Calculated properties

According to r2SCAN, monoclinic Sn5GeSi3C (space group Cm) has a lowest optical phonon at the zone centre (negative if imaginary) of 55.08 cm⁻¹.

According to PBEsol, tetragonal CuPdPO (space group P4/nmm) has a lowest optical phonon at the zone centre (negative if imaginary) of 41.48 cm⁻¹.

At the rVV10 level, La2SeF2Cl2 (space group R-3m) (-1.2% uniaxial strain along [1-100]) shows a lowest optical phonon at the zone centre (negative if imaginary) of 54.27 cm⁻¹.

According to LDA, tetragonal GaCd2AgSe4 (space group I-42m) has a lowest optical phonon at the zone centre (negative if imaginary) of 24.87 cm⁻¹.